Simulation summary

Formula & Symmetry & System & Method & Density of states N(E) averaged over approximately EF ± 0.4 eV [states/eV per atom] \\
\hline
anti-NiAs-type NbN & - & tantalum-on-niobium substitution (Ta_Nb), 25% Ta substitution & PW91 & 0.203 \\
Pt4Pd4Te15S & P3m1 & - & r2SCAN meta-GGA & 0.407 \\